First-principles data

Calculations on wet-chemical oxidation by aqueous HO2⁻ of the Si-H bond in SiH2F-H (stepwise oxidation mechanism, 3 additional explicit waters, etchant concentration 1 mol/L) with r²SCAN-D4/SMD//B3LYP-D4 (remark: this method missed its lab check; the change with temperature is unreliable) yield a base-10 logarithm of the per-bond Eyring rate in s⁻¹ at 80 °C and an etchant concentration of 1 mol L⁻¹ of 7.6.

With PBE0-D3(BJ)/SMD//B3LYP-D4, we obtain for hydrolysis of the Si–N bond in the silicon nitride cluster model Si(NH2)3-NHSi(OH)3 by water in aqueous solution (associative reaction in pure water with 3 more waters included explicitly) (remark: this method missed its lab check; the change with temperature is unreliable; probably overstates the barrier, as another protonated group would leave first; ωB97M-V's Si-N barriers are far below those from measured etch rates) a log10 k (Eyring, per bond, k in s⁻¹, 80 °C, pure water) of 4.7 and a log10 k (Eyring, per bond, k in s⁻¹, 160 °C, pure water) of 4.7.

With ωB97M-V/C-PCM//B3LYP-D4, we obtain for F⁻-induced Si–O bond scission in the SiO2 model cluster Si(OH)3-OSiH3 in water (1 further explicit water, etchant at 1 mol/L, associative path) (remark: this method missed its lab check; the change with temperature is unreliable; with so few waters the separated reactants lie too high, so the etchant seems too reactive) a base-10 logarithm of the per-bond Eyring rate in s⁻¹ at 80 °C and an etchant concentration of 1 mol L⁻¹ of 7.0.

Calculations on aqueous Ga-N scission with H2PO4⁻ as the etching species (Ga(OH)2(H2O)-NHGa(OH)2(H2O) cluster for GaN) (3 additional explicit waters, etchant concentration 1 mol/L, via initial coordination of the entering group to the metal) with LC-ωPBE-D3(BJ)/SMD//B3LYP-D4 (remark: this method missed its lab check; the change with temperature is unreliable; the metal has fewer neighbors than in many solids, so may react far more easily than its film; the metal may hold too few waters; ωB97M-V's barriers on metals are below measured ones; forms with a further bridge, which can be much lower, were left out) yield a base-10 logarithm of the per-bond Eyring rate in s⁻¹ at 80 °C and an etchant concentration of 1 mol L⁻¹ of 3.2 and a base-10 logarithm of the per-bond Eyring rate in s⁻¹ at 160 °C and an etchant concentration of 1 mol L⁻¹ of 4.8.

Calculations on the cleavage of the Ga–O bond by H3PO4 in water for the GaF2(H2O)-OGa(OH)2(H2O) cluster model of Ga2O3 (3 additional explicit waters, etchant concentration 1 mol/L, via initial coordination of the entering group to the metal) with LC-ωPBE-D3(BJ)/SMD//B3LYP-D4 (remark: this method missed its lab check; the change with temperature is unreliable; the metal has fewer neighbors than in many solids, so may react far more easily than its film; the metal may hold too few waters; ωB97M-V's barriers on metals are below measured ones; forms with a further bridge, which can be much lower, were left out) yield a base-10 logarithm of the per-bond Eyring rate in s⁻¹ at 80 °C and an etchant concentration of 1 mol L⁻¹ of 6.6 and a base-10 logarithm of the per-bond Eyring rate in s⁻¹ at 160 °C and an etchant concentration of 1 mol L⁻¹ of 7.6.

With ωB97M-V/C-PCM//B3LYP-D4, we obtain for aqueous In-Sb scission with OH⁻ as the etching species (InCl2(H2O)-SbH2 cluster for InSb) (3 extra explicit H2O, [etchant] = 1 M, hydrolysis pathway) (remark: this method missed its lab check; the change with temperature is unreliable; the metal has fewer neighbors than in many solids, so may react far more easily than its film; the metal may hold too few waters; ωB97M-V's barriers on metals are below measured ones) a base-10 logarithm of the per-bond Eyring rate in s⁻¹ at 80 °C and an etchant concentration of 1 mol L⁻¹ of -3.3.

Calculations on the aqueous cleavage of the Sn-O bond of Sn(OH)3-OIn(OH)2(H2O) (a cluster model of an oxide of In, Ga, Zn or Sn, such as IGZO or ITO) by HCl (reactants plus 3 explicit H2O, preformed etchant complex conc. 1 M, incoming group attaches to the metal first) with LC-ωPBE-D3(BJ)/SMD//B3LYP-D4 (remark: this method missed its lab check; the change with temperature is unreliable; the metal has fewer neighbors than in many solids, so may react far more easily than its film; the metal may hold too few waters; ωB97M-V's barriers on metals are below measured ones; forms with a further bridge, which can be much lower, were left out) yield a per-bond log10 TST rate (rate in s⁻¹) for 1 M preassociated etchant at T = 80 °C of 3.4.

Calculations on Si–N bond cleavage by aqueous HF2⁻ in the silicon nitride cluster model SiF3-NHSiH3 (associative attack at 1 molar etchant, with 3 more water molecules included explicitly) with PBE0-D3(BJ)/SMD//B3LYP-D4 (remark: this method missed its lab check; the change with temperature is unreliable; ωB97M-V's Si-N barriers are far below those from measured etch rates) yield a base-10 logarithm of the per-bond Eyring rate in s⁻¹ at 80 °C and an etchant concentration of 1 mol L⁻¹ of 7.6.

Calculations on the aqueous cleavage of the Zn-O bond of Zn(OH)(H2O)2-OSn(OH)3 (a cluster model of an oxide of In, Ga, Zn or Sn, such as IGZO or ITO) by HF with H3O⁺ (reactants plus 3 explicit H2O, preformed etchant complex conc. 1 M, incoming group attaches to the metal first) with PBE0-D3(BJ)/SMD//B3LYP-D4 (remark: this method missed its lab check; the change with temperature is unreliable; the metal has fewer neighbors than in many solids, so may react far more easily than its film; the metal may hold too few waters; ωB97M-V's barriers on metals are below measured ones; forms with a further bridge, which can be much lower, were left out) yield a per-bond log10 TST rate (rate in s⁻¹) for 1 M preassociated etchant at T = 80 °C of 10.5.

With LC-ωPBE-D3(BJ)/SMD//B3LYP-D4, we obtain for the aqueous cleavage of the Si-O bond of SiF3-OPO(OH)2 (a cluster model of phosphosilicate glass) by F⁻ (associative attack at 1 molar etchant, with 3 more water molecules included explicitly) (remark: this method missed its lab check; the change with temperature is unreliable) a base-10 logarithm of the per-bond Eyring rate in s⁻¹ at 80 °C and an etchant concentration of 1 mol L⁻¹ of 7.3.

Calculations on Si–N bond cleavage by aqueous H2PO4⁻ in the silicon nitride cluster model Si(NHSiH3)3-NH2 (associative attack at 1 molar etchant, with 3 more water molecules included explicitly) with ωB97M-V/C-PCM//B3LYP-D4 (remark: this method missed its lab check; the change with temperature is unreliable; ωB97M-V's Si-N barriers are far below those from measured etch rates) yield a base-10 logarithm of the per-bond Eyring rate in s⁻¹ at 80 °C and an etchant concentration of 1 mol L⁻¹ of 4.7 and a base-10 logarithm of the per-bond Eyring rate in s⁻¹ at 160 °C and an etchant concentration of 1 mol L⁻¹ of 4.3.

Calculations on aqueous Ge-Si scission with HF2⁻ as the etching species (GeH(GeH3)2-SiH3 cluster for SiGe) (with 3 extra water molecules treated explicitly, 1 mol L⁻¹ etchant, direct pathway involving no adduct) with ωB97M-V/C-PCM//B3LYP-D4 (remark: this method missed its lab check; the change with temperature is unreliable; ωB97M-V's barriers for Ge and SiGe are far above those from measured etch rates) yield a base-10 logarithm of the per-bond Eyring rate in s⁻¹ at 80 °C and an etchant concentration of 1 mol L⁻¹ of -15.5.

With ωB97M-V/C-PCM//B3LYP-D4, we obtain for the aqueous cleavage of the Si-Si bond of Si(SiH3)2(OH)-SiH3 (a cluster model of silicon) by HF2⁻ with NH4⁺ (3 further explicit waters, etchant at 1 mol/L, its parts already together, associative path) (remark: this method missed its lab check; the change with temperature is unreliable) a per-bond log10 TST rate (rate in s⁻¹) for 1 M preassociated etchant at T = 80 °C of -1.7.

Calculations on the reaction of aqueous HF2⁻ with Si(SiH3)3-Br (a cluster model of Si after halogen etching) that breaks the Si-Br bond (associative attack at 1 molar etchant, with 3 more water molecules included explicitly) with LC-ωPBE-D3(BJ)/SMD//B3LYP-D4 (remark: this method missed its lab check; the change with temperature is unreliable; rough, as its top isn't a saddle) yield a base-10 logarithm of the per-bond Eyring rate in s⁻¹ at 80 °C and an etchant concentration of 1 mol L⁻¹ of 5.6.

With ωB97M-V/C-PCM//B3LYP-D4, we obtain for the aqueous cleavage of the Si-C bond of Si(OH)3-C≡CH (a cluster model of a low-k film, as made or after a plasma) by F⁻ (associative attack at 1 molar etchant, with 3 more water molecules included explicitly) (remark: this method missed its lab check; the change with temperature is unreliable; B3LYP-D4 and ωB97M-V disagree, so the saddle may be misplaced) a base-10 logarithm of the per-bond Eyring rate in s⁻¹ at 80 °C and an etchant concentration of 1 mol L⁻¹ of 4.5.

Calculations on water-induced Si–H scission in the Si model cluster Si(SiH3)2(OH)-H under aqueous conditions (associative reaction in pure water with 3 more waters included explicitly) with DLPNO-CCSD(T)/CBS//B3LYP-D4 plus ωB97M-V/SMD solvation (remark: this method missed its lab check; the change with temperature is unreliable) yield a log10 k (Eyring, per bond, k in s⁻¹, 80 °C, pure water) of -5.0 and a log10 k (Eyring, per bond, k in s⁻¹, 160 °C, pure water) of -3.2.